monoclinic hafnia in P2$_{1}$/c, nearest-neighbor Li$_{\mathrm{i}}$–Y$_{\mathrm{Hf}}$ pair, charge +1, spin 1/2, about C1 symmetry, nucleus: O with 3 Hf at 2.03 to 2.18 Å, 2.75 Å from the atom with the most spin | r²SCAN on HSE06 geometries (remark: a lower, rearranged state exists; in a test radical the isotropic part was over 25% off the all-electron value) | isotropic ¹⁷O hyperfine coupling a -11.6 MHz | axial ¹⁷O hyperfine coupling b (A∥ = a + 2b) -10.7 MHz